Simulation summary

Compound  Space group  Case  Theory  Sb isomer shift relative to InSb [mm/s]  Nuclear quadrupole coupling constant of antimony [mm/s]  Main component Vzz of the EFG tensor at Sb [×10²¹ V/m²]  EFG asymmetry (Sb)
CsLiAuSb  R3m  121Sb Mössbauer spectrum  r2SCAN+rVV10  1.24  6.87  -15.7  0.00